DFT (PBEsol) gives triclinic Zn4SeS3F4 (P1, No. 1) a volume per atom of 20.2 Å³ per atom.
DFT (PBEsol) gives monoclinic LuBiO4 (P2/c, No. 13) a compression modulus of 143 GPa.
DFT (PBEsol) gives monoclinic In2GaAlAs3P (Cm, No. 8) ((001) biaxial strain, ε = +2%) a volume per atom of 25.2 Å³ per atom.
rMS-RPBEl gives orthorhombic MgPd5 (Cmmm, No. 65) a volume per atom of 15.0 Å³ per atom.
DFT-LDA gives tetragonal Ba2HFI2 (P-4m2, No. 115) a calculated bandgap of 3.32 eV.
PBEsol+D3 gives trigonal CaTlO6I (P312, No. 149) a single-crystal elastic constant C33 of 84.28 GPa, a single-crystal elastic constant C44 of 35.80 GPa, a ν_VRH of 0.315, a longitudinal sound speed in the polycrystalline material of 4.700 km s⁻¹, a transverse sound velocity vt of the polycrystalline aggregate of 2.441 km s⁻¹ and a Debye temperature (elastic) of 335.4 K.
HSE06 hybrid DFT predicts that monoclinic SrCa2TeSe2 (Cm, No. 8) has an enthalpy of mixing ΔH_mix from the P-3m1 end members SrCa2Te3 and SrCa2Se3 of 24.09 meV/atom.
PET-OMat-S (machine-learned potential) predicts that tetragonal Sn5C3Ge2 (I-4m2, No. 119) has a volume per atom of 21.2 Å³ per atom.